compound, system, method, average bond length of Li [Å]
"(Li, P)-codoped w-GaN with Li on 4.17% and P on 4.17% of cation sites", "stress-free, one quasi-random Ga44Li2P2N48 cell", r2SCAN+rVV10, 2.017